Compound	Symmetry	Method	Result
SrCaCuGa	Amm2	DFT-r2SCAN	field gradient Vzz (Sr) -2.68 ×10²¹ V/m²; field gradient's asymmetry (Sr) 0.28; quadrupole coupling size (Sr) 19.7 MHz; highest NQR line (Sr) 3.27 MHz; field gradient Vzz (Ca) 1.60 ×10²¹ V/m²; field gradient's asymmetry (Ca) 0.83
NaCrHf2F11	P-1	r2SCAN+U	field gradient Vzz (Na) 1.40 ×10²¹ V/m²; field gradient's asymmetry (Na) 0.59; quadrupole coupling size (Na) 3.51 MHz; highest NQR line (Na) 1.86 MHz; field gradient Vzz (Cr) -7.16 ×10²¹ V/m²; field gradient's asymmetry (Cr) 0.20
BaCr2(P2O7)2	P-1	r2SCAN+U	field gradient Vzz (Ba) 13.8 ×10²¹ V/m²; field gradient's asymmetry (Ba) 0.78; quadrupole coupling size (Ba) 78.7 MHz; highest NQR line (Ba) 43.1 MHz; field gradient Vzz (Cr) -0.54 ×10²¹ V/m²; field gradient's asymmetry (Cr) 0.61
La3SnS6	Cmc21	r2SCAN+rVV10	field gradient Vzz (Sn) 4.09 ×10²¹ V/m²; field gradient's asymmetry (Sn) 0.94